Calculated properties

r²SCAN run on a-In-Sn-Zn-O (In:Sn:Zn = 3:1:2) containing an H_i defect, averaged across sites (remark: a learned potential made the glass; not checked against measurements; leaves out levels buried in the valence band, so may be too shallow; some of its traps are shallow in r2SCAN, and may ionise in a larger cell) finished: occupied defect-level position referred to E_CBM (Kohn-Sham), q = -1, as a hydroxyl beside two trapped electrons = -0.16 eV
HSE run on oxygen vacancy in amorphous mixed In–Hf oxide, metal ratio In:Hf = 5:1, avg. of 5 O sites, NN = 3 In (remark: a learned potential made the glass; probably too shallow; leaves out levels buried in the valence band; some of its traps are shallow in r2SCAN, and may ionise in a larger cell) finished: position of the filled Kohn-Sham defect state relative to the CBM, q = 0 = -1.18 eV
r²SCAN run on a-In-Ga-Zn-O (In:Ga:Zn = 2:1:2) containing an H_i defect, averaged across sites (remark: a learned potential made the glass; not checked against measurements; leaves out levels buried in the valence band, so may be too shallow; some of its traps are shallow in r2SCAN, and may ionise in a larger cell) finished: occupied defect-level position referred to E_CBM (Kohn-Sham), q = -1, as a hydroxyl beside two trapped electrons = -0.19 eV
HSE06 (relaxed in HSE06) run on interstitial H in amorphous In2O3 (in cells of 150 atoms), averaged across sites (remark: a learned potential made the glass; not checked against measurements; leaves out levels buried in the valence band, so may be too shallow; some of its traps are shallow in r2SCAN, and may ionise in a larger cell) finished: occupied defect-level position referred to E_CBM (Kohn-Sham), q = -1, as a hydroxyl beside two trapped electrons = -0.56 eV